LAK on r2SCAN geometries gives a Ga atom (bonded to 4 O; 3.13 Å from the defect) at interstitial H (charge -1; as a hydroxyl; nearest metals Zn at 2.3 Å, Ga at 2.5 Å, In at 2.7 Å, In at 3.0 Å and Ga at 3.1 Å) in amorphous In-Ga-Zn oxide (In:Ga:Zn = 2:3:1) (remark: such values missed their lab check; a learned potential made the glass; it may ionize in a larger cell; metals trap two of the electrons, and in HSE06 such forms are almost never as stable as charge +1; includes a lasting rearrangement of the glass) a quadrupole coupling C_Q of ⁷¹Ga of 22.3 MHz. LAK on r2SCAN geometries predicts that a Ga atom (bonded to 4 O at 1.85 to 1.96 Å) in amorphous InGaO_x (In/Ga = 2/1) (defect-free quenched configuration #8) (remark: such values missed their lab check; a learned potential made the glass) has a quadrupole coupling C_Q of ⁷¹Ga of 17.5 MHz. LAK on r2SCAN geometries gives a Ga atom (neighbours O at 1.84, 1.85, 1.86 and 1.98 Å; nearest metal In at 2.99 Å; 2.72 Å from the defect) at interstitial H (charge +1; as a hydroxyl; nearest metals In at 2.6 Å, In at 2.7 Å, Ga at 2.7 Å, In at 2.8 Å and In at 3.0 Å) in amorphous InGaZnO_x (In/Ga/Zn molar ratio 2/1/2) (remark: such values missed their lab check; a learned potential made the glass) a quadrupole coupling C_Q of ⁷¹Ga of 32.7 MHz and a field-gradient asymmetry η of 0.25. LAK on r2SCAN geometries predicts that a Ga atom (bonded to 4 O at 1.82 to 1.86 Å) in amorphous InGaO_x (In/Ga = 1/5) (defect-free quenched configuration #5) (remark: such values missed their lab check; a learned potential made the glass) has a quadrupole coupling C_Q of ⁷¹Ga of -17.4 MHz. LAK on r2SCAN geometries gives a Ga atom (with a share of the trapped electrons; neighbours O at 1.86, 1.87 and 1.92 Å; nearest metal Ga at 2.63 Å; 1.62 Å from the defect) at an O vacancy (charge 0; the missing O was bonded to 2 Ga and 1 Zn; nearest metals Ga at 1.5 Å, Ga at 1.6 Å, Zn at 2.3 Å, Zn at 3.3 Å and Ga at 3.6 Å) in amorphous GaZnO_x (Ga/Zn = 1/1) (remark: such values missed their lab check; a learned potential made the glass) a quadrupole coupling C_Q of ⁷¹Ga of 17.6 MHz and a field-gradient asymmetry η of 0.62. r2SCAN with semicore states predicts that a Ga atom (bonded to 4 O at 1.83 to 1.95 Å) in amorphous InGaO_x (In/Ga = 1/1) (defect-free quenched configuration #5) (remark: such values missed their lab check; a learned potential made the glass) has a quadrupole coupling C_Q of ⁷¹Ga of -27.7 MHz. r2SCAN with semicore states gives a Ga atom (bonded to 6 O at 1.96 to 2.33 Å) in amorphous InGaO_x (In/Ga = 1/2) (defect-free quenched configuration #4) (remark: such values missed their lab check; a learned potential made the glass) a quadrupole coupling C_Q of ⁷¹Ga of 13.0 MHz. r2SCAN predicts that a Ga atom (bonded to 4 O; 2.93 Å from the defect) at an O vacancy holding one H (charge +1; as H on metal; the missing O was bonded to 3 Ga; nearest metals Ga at 1.6 Å, Ga at 2.0 Å, Ga at 3.0 Å, Ga at 3.1 Å and Zn at 3.3 Å) in amorphous GaZnO_x (Ga/Zn = 5/1) (remark: such values missed their lab check; a learned potential made the glass; includes a lasting rearrangement of the glass) has a quadrupole coupling C_Q of ⁷¹Ga of -17.9 MHz and a field-gradient asymmetry η of 0.79. r2SCAN gives a Ga atom (bonded to 4 O; 2.80 Å from the defect) at an O vacancy holding two H (charge 0; as two H on metals; the missing O was bonded to 1 Ga and 3 Zn; nearest metals Ga at 1.6 Å, Zn at 2.1 Å, Zn at 2.2 Å, Zn at 3.0 Å and Zn at 3.5 Å) in amorphous Ga-Zn oxide (Ga:Zn = 1:5) (remark: such values missed their lab check; a learned potential made the glass; includes a lasting rearrangement of the glass) a quadrupole coupling C_Q of ⁷¹Ga of -18.0 MHz and a field-gradient asymmetry η of 0.26. HSE06 on r2SCAN geometries gives a Ga atom (neighbours O at 1.84, 1.90 and 1.94 Å; H at 1.56 Å; nearest metal Ga at 2.98 Å; 1.56 Å from the defect) at an O vacancy holding one H (charge +1; as H on metal; the missing O was bonded to 3 Ga; nearest metals Ga at 1.6 Å, Ga at 2.7 Å, Ga at 3.2 Å, Ga at 3.4 Å and Zn at 3.4 Å) in amorphous GaZnO_x (Ga/Zn = 2/1) (remark: such values missed their lab check; a learned potential made the glass; the sign means little, as η is near 1) a quadrupole coupling C_Q of ⁷¹Ga of -28.7 MHz and a field-gradient asymmetry η of 0.91. LAK on r2SCAN geometries gives a Ga atom (bonded to 4 O; 2.52 Å from the defect) at interstitial H (charge +1; as a hydroxyl; nearest metals Ga at 2.5 Å, Ga at 2.5 Å, Zn at 2.9 Å, In at 3.0 Å and In at 4.0 Å) in amorphous In-Ga-Zn oxide (In:Ga:Zn = 1:2:1) (remark: such values missed their lab check; a learned potential made the glass; includes a lasting rearrangement of the glass) a quadrupole coupling C_Q of ⁷¹Ga of 21.2 MHz. LAK on r2SCAN geometries predicts that a Ga atom (bonded to 5 O; 3.51 Å from the defect) at interstitial H (charge -1; as H on metal; nearest metals Ga at 1.7 Å, In at 1.9 Å, In at 2.3 Å, Zn at 3.2 Å and Ga at 3.5 Å) in amorphous InGaZnO_x (In/Ga/Zn molar ratio 3/1/2) (remark: such values missed their lab check; a learned potential made the glass; usually not the lowest form at this charge; the sign means little, as η is near 1) has a quadrupole coupling C_Q of ⁷¹Ga of -7.9 MHz.